Simulation summary

Q: What does PBE give for a Br dopant on a B site (Br_B) in Mn2AlB2 MAB phase [Cmmm] (1-in-10 replacement)?
A: The DOS near E_F (about ±0.4 eV) is 0.684 states/eV per atom, the spin polarisation near the Fermi level is -2.55 %, the total spin moment per cell is 3.998 μB and the maximum local spin moment is 0.572 μB.

Task: estimate the LDA result for Zr2Ni [I4/mcm] (+1.2% biaxial strain in the (001) plane).
Answer: DOS near E_F (about ±0.4 eV) 1.067 states/eV per atom